Computed values

Crystal & Symmetry & System & Method & Remark & Result \\
\hline
monoclinic hafnium oxide & P2_1/c & barium–tin defect pair (Ba_Hf–Sn_Hf), charge -1, spin 1/2, about C1 symmetry, nucleus: O with 1 O at 2.04 Å and 3 Hf at 2.11 to 2.23 Å, with the most spin & PBEsol on HSE06 geometries & - & isotropic ¹⁷O HFCC -55.0 MHz; anisotropic part b of the ¹⁷O hyperfine interaction (A∥ = a_iso + 2b) -77.8 MHz; ¹⁷O quadrupolar coupling constant CQ -6.29 MHz; ∫(ρ↑ − ρ↓) dV over the atom's Voronoi cell 0.483 electrons \\
theta-alumina & C2/m & hafnium substituting for aluminum, charge 0, spin 1/2, on the Al site with 6 O at a mean 1.93 Å, about Cs symmetry, nucleus: O with 2 Al at 1.76 to 1.81 Å and 1 Hf at 2.04 Å, 2.04 Å from the atom with the most spin, mean of 2 alike & r²SCAN on HSE06 geometries & in a test radical the isotropic part was over 25% off the all-electron value & isotropic ¹⁷O HFCC -35.8 MHz; anisotropic part b of the ¹⁷O hyperfine interaction (A∥ = a_iso + 2b) -8.30 MHz \\
HfZrO4 & Pc & La on Zr's site next to interstitial H, polar orthorhombic phase, Hf and Zr in alternate (001) planes, charge -1, spin 1/2, about C1 symmetry, nucleus: O with 2 Zr at 2.02 to 2.24 Å, 1 Hf at 2.09 Å and 1 H at 2.12 Å, 2.24 Å from the atom with the most spin & r²SCAN on HSE06 geometries & this charge is never the stable one; in a test radical the isotropic part was over 25% off the all-electron value & isotropic ¹⁷O HFCC -10.4 MHz; anisotropic part b of the ¹⁷O hyperfine interaction (A∥ = a_iso + 2b) -2.45 MHz \\
HfSiO4 & I41/amd & Ti on Hf's site next to a vacancy of O, charge -2, spin 1, about Cs symmetry, nucleus: O with 1 Si at 1.61 Å, 1 Hf at 2.06 Å and 1 Ti at 2.27 Å, 2.27 Å from the atom with the most spin, mean of 2 alike & DD-PBE0 on HSE06 geometries & - & isotropic ¹⁷O HFCC -1.28 MHz; anisotropic part b of the ¹⁷O hyperfine interaction (A∥ = a_iso + 2b) -1.22 MHz; ¹⁷O quadrupolar coupling constant CQ -3.35 MHz; ∫(ρ↑ − ρ↓) dV over the atom's Voronoi cell 0.029 electrons \\
monoclinic ZrO2 & P21/c & Nb on Zr's site next to interstitial O, charge -2, spin 1/2, about C1 symmetry, nucleus: O with 2 Zr at 2.05 to 2.08 Å and 1 Nb at 2.14 Å, 2.14 Å from the atom with the most spin & DD-PBE0 on HSE06 geometries & - & isotropic ¹⁷O HFCC 0.55 MHz; anisotropic part b of the ¹⁷O hyperfine interaction (A∥ = a_iso + 2b) -2.48 MHz; ¹⁷O quadrupolar coupling constant CQ 2.49 MHz; ∫(ρ↑ − ρ↓) dV over the atom's Voronoi cell 0.015 electrons \\
beta-Ga2O3 & C2/m & K on Ga's site, charge +1, spin 3/2, on the Ga site with 4 O at a mean 1.84 Å, about C1 symmetry, nucleus: O with 3 Ga at 1.86 to 2.05 Å, 5.41 Å from the atom with the most spin & r²SCAN on HSE06 geometries & a lower, rearranged state exists; in a test radical the isotropic part was over 25% off the all-electron value & isotropic ¹⁷O HFCC -20.2 MHz; anisotropic part b of the ¹⁷O hyperfine interaction (A∥ = a_iso + 2b) -13.0 MHz \\
α-quartz SiO2 & P3221 & Ga on Si's site next to interstitial Cu, charge -1, spin 1/2, about C1 symmetry, nucleus: O with 2 Si at 1.60 to 1.72 Å and 1 Cu at 2.29 Å, 2.29 Å from the atom with the most spin & PBEsol on HSE06 geometries & this charge is never the stable one & isotropic ¹⁷O HFCC -171 MHz; anisotropic part b of the ¹⁷O hyperfine interaction (A∥ = a_iso + 2b) -20.7 MHz; ¹⁷O quadrupolar coupling constant CQ -4.42 MHz; ∫(ρ↑ − ρ↓) dV over the atom's Voronoi cell 0.145 electrons \\